Simulation summary

Calculations on Ba<sub>4</sub>SrSn<sub>5</sub>O<sub>15</sub> (#166) with r2SCAN yield a cell volume per atom of 14.0 Å3/atom.